ωB97X-D3(BJ) run on gas-phase reaction Mo(N(CH3)2)4 + Si(OH)(NH2)3 → Mo(OSi(NH2)3)(N(CH3)2)3 + HN(CH3)2, second reactant: a molecular model of a silanol on nitride; surface modeled: silicon nitride (remark: the new group bends back onto the metal, which a surface may not allow) finished: Mo-O bond length in the first product (bond formed by the reaction) = 1.98 angstrom, Mayer bond index for the Mo-O bond formed in the first product = 0.66, first product's Hirshfeld charge on molybdenum = 0.70 e